| compound | case | method | remark | most stable defect charge state with the Fermi energy at the amorphous Hf0.5Zr0.5O2 valence-band edge [e] | charge state of lowest formation energy at the conduction band minimum of amorphous Hf0.5Zr0.5O2 [e] |
|---|---|---|---|---|---|
| interstitial hydrogen near the interface between amorphous Hf0.5Zr0.5O2 and the underlying amorphous SiO2 | 4.5 Å from interface 1 in a-Hf0.5Zr0.5O2, bonded to 1 O for q = +2 and to 1 Hf + 1 Zr for q = -2 | HISS | one site in one model; shallow levels aren't counted; its depth differs with its charge | 2 | -2 |